Simulation summary

| formula | case | theory | remark | energy of the 0/-1 charge transition level above the valence-band maximum of germanium [eV] |
|---|---|---|---|---|
| a regular Ge-Ge bond with added F near the interface of nitrided GeO2 on Ge(001) | 1.1 Å into the Ge from interface 2 | HSE06 | one site in one model; one charge is only metastable; the passivant doesn't stay bonded at the defect; this method missed its lab check | -0.04 |